Simulation summary

Within transition-state theory on rev-vdW-DF2//r²SCAN+rVV10 (no better than guessing on published processes), the initial uptake of tetrakis(dimethylamido)hafnium after the inhibitor 3-hexyne (100 Pa; a layer with a one-molecule gap in each cell wherever it stays) on W(110) (bare) versus β-phase Si₃N₄(0001) terminated by OH at 6.0 per nm² and NH at 6.0 per nm² (p_precursor = 10 Pa) (remark: this method missed its lab check on sticking probabilities; first steps on ideal surfaces, not a film's selectivity; the slab has a lower form; this approach missed its lab check on selectivity; uptake on W(110) is rough) is found to have a log10 of the uptake rate ratio, W(110) versus hydroxyl-terminated Si₃N₄, 150 °C of -10.4, a log10 of the uptake rate ratio, W(110) versus hydroxyl-terminated Si₃N₄, 250 °C of -10.5 and a log10 of the uptake rate ratio, W(110) versus hydroxyl-terminated Si₃N₄, 350 °C of -10.2.